Calculated properties

According to r2SCAN meta-GGA, tetragonal ErNbO4 in I4_1/a, no. 88 has a mass density of 7.45 g/cm³ and a signed distance to the hull of all other phases (positive above) of -105 meV atom⁻¹.
At the r2SCAN meta-GGA level, hexagonal TiReSi in P-62m, no. 189 shows a mass density of 10.17 g/cm³, a signed distance to the hull of all other phases (positive above) of -223 meV atom⁻¹, an E_coh per atom of 6.42 eV per atom and a Fermi-level density of states of 0.21 per eV per atom.
At the r2SCAN meta-GGA level, Zr3Cu4Si4 in Immm shows a mass density of 6.51 g/cm³, a signed distance to the hull of all other phases (positive above) of -6 meV atom⁻¹, an E_coh per atom of 5.29 eV per atom and a Fermi-level density of states of 0.44 per eV per atom.
According to r2SCAN meta-GGA, orthorhombic CaHfO3 in Pnma, no. 62 has a mass density of 6.97 g/cm³, a signed distance to the hull of all other phases (positive above) of -38 meV atom⁻¹ and an E_coh per atom of 7.05 eV per atom.